{"compound": "monoclinic WIr3Co2", "space_group": "C2/m, #12", "system": "(110) slab, 10.1 Å thin film", "method": "DFT (r2SCAN)", "work function [eV]": 4.70}